First-principles data

Formula & Space group & Method & Result \\
\hline
bismuth orthoborate (BiBO3) & R3m, No. 160 & r2SCAN shifted to the HSE06 gap & RI (long-wavelength limit) 2.07; electronic dielectric constant 4.29; RI at 589 nm 2.12; zero-frequency electronic birefringence Δn(0) 0.134; Δn at 589 nm 0.153; V-number 29 \\
NiPdPtCu & I-4m2, No. 119 & r2SCAN & ΔH_f -0.10 eV/atom \\
Fr2NaNiF6 & I4/mmm & r2SCAN+U & magnetization M 0.10 μ_B/atom \\
Mn3Al & Fm-3m, No. 225 & r2SCAN & N_3d(E_F) of Mn in states/(eV·Mn atom) 0.69; N_3p(E_F) of Al in states/(eV·Al atom) 0.39 \\
ytterbium(II) bromide (YbBr2) & Pnnm, No. 58 & r2SCAN+rVV10 & energy offset between the first and second valence bands 0.00 eV \\
Rb3Tm2Cu4Br13 & Pn-3, No. 201 & r2SCAN+rVV10 & bulk/shear modulus ratio 3.05; longitudinal sound velocity v_L 2.80 km s⁻¹; transverse wave speed c_T 1.33 km s⁻¹; average elastic wave velocity v_m 1.50 km s⁻¹; Debye characteristic temperature 145 K; minimum lattice contribution to the thermal conductivity 0.32 W m-1 K-1 \\
Fe4Ni5Rh4 & I4/m, No. 87 & r2SCAN & N_3d(E_F) of Fe in states/(eV·Fe atom) 0.32; N_3d(E_F) of Ni in states/(eV·Ni atom) 0.38; N_4d(E_F) of Rh in states/(eV·Rh atom) 0.59 \\
Hf2V3Ir & R-3m & r2SCAN & 400–700 nm absorption cross section per volume of a sphere in water in the small-particle limit 12 μm²/μm³; 700–1350 nm absorption cross section per volume of a sphere in water in the small-particle limit 2.8 μm²/μm³ \\
ZrNi2As & P63/mmc, No. 194 & r2SCAN & mean atomic volume 14.2 Å³ per atom \\
CaPt5P2 & Immm & r2SCAN & intraband plasma frequency 2.76 eV; root-mean-square Fermi velocity 2.99 ×10⁵ m/s; ρ_0 × λ 22.4 ×10⁻¹⁶ Ω m²; minimum plasma energy ħω_p 2.59 eV; highest plasma frequency ω_p in any direction 2.88 eV; ρ_0λ along the best axis 21.8 ×10⁻¹⁶ Ω m² \\
scheelite-type sodium cerium molybdate & I-4, No. 82 & r2SCAN+U & energy above the convex hull 0.0 meV/atom; density ρ 4.91 g cm⁻³ \\
copper iron selenide (CuFeSe2) & P-42m, No. 111 & r2SCAN & average Bader volume of Cu 13.4 Å^3; average Bader volume of Fe 12.8 Å^3; average Bader volume of Se 28.6 Å^3 \\
ScVCo & Imma, No. 74 & r2SCAN & reflectance (λ = 450 nm) 55 %; reflectance (λ = 550 nm) 59 %; reflectance (λ = 633 nm) 61 %; reflectance (λ = 650 nm) 62 % \\
YSbO4 & C2/c & r2SCAN & conduction-band effective mass at 2° from the c axis 0.36 m_e; electron effective mass along b 0.46 m_e; m_e* (2° from a*) 0.50 m_e \\
Pt6GaSn & I-42m, No. 121 & r2SCAN & 5s-projected electron count per Sn site in the occupied bands 1.4; Sn 5s-band center vs. E_F (occupied states) -8.17 eV; 5p-projected electron count per Sn site in the occupied bands 2.4; Sn 5p-band center vs. E_F (occupied states) -5.47 eV \\
La2Rh7 & R-3m, No. 166 & r2SCAN & average Bader charge of La 1.51 e; average Bader charge of Rh -0.43 e \\